Computed values

Calculations on La on Hf's site in monoclinic HfO2 (P21/c) (net spin 1 μB at charge 0 and 0 μB at charge -1) with HSE06 + one-dimensional multiphonon theory (remark: the host also self-traps holes; from an extrapolated curve; near or past the s-wave limit, so it only shows fast capture; such values missed their lab check badly, and real capture can be far faster) yield a hole-capture cross section of the -1 charge state at 300 K, direct multiphonon process of 5.4e-14 cm², a hole-capture cross section of the -1 charge state at 150 K, direct multiphonon process of 9.6e-14 cm², a hole-capture cross section of the -1 charge state at 450 K, direct multiphonon process of 3.8e-14 cm², a hole capture coefficient Cp at 300 K by direct multiphonon capture, initial charge state -1 of 3.6e-07 cm³/s and a thermal activation energy of σp near 300 K, hole capture by the defect in charge state -1 of -0.02 eV.